Br6CsLi4Rb (C2/m, No. 12) / PBEsol+D3(BJ) / ΔHf -1.96 eV atom⁻¹
CsLaSeTe (R3m, No. 160) / PBEsol / ΔHf -1.61 eV atom⁻¹
GaGe2NiSr (I4mm, No. 107) / r2SCAN / ΔHf -0.48 eV atom⁻¹
CN2Ta2V (Pm, No. 6) / r2SCAN / ΔHf -0.90 eV atom⁻¹